First-principles data

Q: What does LDA give for a sheet of BiSbSe2Te (space group R3m) (2 layers)?
A: The E_vac − E_VBM is 5.64 eV.

Task: estimate the HSE06 result for the (010) face of Mn3NaO6 (space group C2/m) (t_film = 12.6 Å).
Answer: E_vac − E_VBM 4.85 eV

Q: What does PBEsol give for the (111) face of MgBa2H6 (space group Fm-3m) (t_film = 9.2 Å)?
A: The E_vac − E_VBM is 3.81 eV.

Task: estimate the r²SCAN+D4 result for the (11-20) face of AuInSb2 (space group P3m1) (t_film = 6.4 Å).
Answer: E_vac − E_VBM 4.79 eV

Q: What does HSE03 give for the neutral Te vacancy (site 6 of 6) in a sheet of Ga2InTe3 (supercell size: 36 atoms)?
A: The E_vac − E_VBM is 5.38 eV.

Task: estimate the r2SCAN result for the (001) face of IrYO4 (space group P21/c) (t_film = 3.6 Å).
Answer: E_vac − E_VBM 5.20 eV

Task: estimate the PBEsol result for the (10-10) face of In3P2As (space group P63mc) (t_film = 7.3 Å).
Answer: E_vac − E_VBM 5.03 eV

Task: estimate the HSEsol result for the (11-20) face of NiLaSb (space group P63/mmc) (t_film = 8.7 Å) (remark: doubtful: this k-mesh is coarse for a metal).
Answer: E_vac − E_VBM 4.05 eV

Task: estimate the HISS result for a sheet of CoC4N2H8O4 (space group C2/m) (1 layer).
Answer: E_vac − E_VBM 7.17 eV

Q: What does HSE06 give for the (110) surface of γ-CuI (space group F-43m) (6.3 Å film)?
A: The E_vac − E_VBM is 5.78 eV.
Measurements on CuI (F-43m) find an ionisation energy of 6 eV (photoemission threshold).

Task: estimate the HSEsol result for the (100) face of CuSbTe (space group Pnma) (t_film = 12.8 Å).
Answer: E_vac − E_VBM 4.62 eV

Task: estimate the rMS-RPBEl result for a free-standing 2D crystal of magnesium telluride (space group R-3m) (thickness of 4 layers).
Answer: E_vac − E_VBM 5.57 eV